Simulation summary

1. Al8MoRh2 (space group Immm): r2SCAN meta-GGA Mo 4d projected DOS at the Fermi level (states/eV per Mo atom) 0.27, Rh 4d projected DOS at the Fermi level (states/eV per Rh atom) 0.17, Al 3p projected DOS at the Fermi level (states/eV per Al atom) 0.10